DFT results

1. trigonal ZrHfS3Se [No. 156]: SCAN+rVV10 calculated bandgap 0.82 eV
2. tetragonal SrCaW2O8 [No. 82]: DFT (r2SCAN) calculated bandgap 4.76 eV